[r²SCAN] Ti6CS2 (C2/m): interband contribution to ε_2 at 3 eV = 13, interband contribution to ε_2 at 5 eV = 9.1
[r²SCAN] Sc₂IrPd₃Ge₄ (No. 115): interband contribution to ε_2 at 0.5 eV = 37, interband contribution to ε_2 at 0.75 eV = 33, interband contribution to ε_2 at 1 eV = 27, interband contribution to ε_2 at 1.25 eV = 33, interband contribution to ε_2 at 1.5 eV = 30, interband contribution to ε_2 at 2 eV = 20